Computed values

formula & case & functional & remark & heat of reaction at 298 K (ΔH) [eV] \\
\hline
reaction 2 MoOF4(g) + 3 H2(g) → Mo(s) + MoO2F2(g) + 6 HF(g) & - & CCSD(T) with measured sublimation enthalpies & - & -0.16 \\
reaction Ru(cymene)(chd)(g) + 5/2 CH3OH(g) → Ru(s) + 8 C2H4(g) + 5/2 CO(g) & chd: 1,3-cyclohexadiene, cymene: p-cymene & ωB97M(2) with measured sublimation enthalpies & the same calculation in ωB97M-V missed its lab check & 6.08 \\
the reaction Ti(N(CH3)2)4(g) + 2 SiCl4(g) + 2 H2(g) → TiSi2(s) + 4 CH3NCH2(g) + 8 HCl(g) & - & CCSD(T) with measured sublimation enthalpies and rev-vdW-DF2's formation energy of the solid & - & 9.99 \\
the reaction Rh(EtCp)(cod)(g) + 0.9911 chd(g) → Rh(s) + 2.743 cyclo[C(CHCH3)CHCHCHCH](g) + 1.746 CH4(g) & chd: 1,3-cyclohexadiene, cod: 1,5-cyclooctadiene & ωB97M-V with measured sublimation enthalpies & this method missed its lab check & 0.86 \\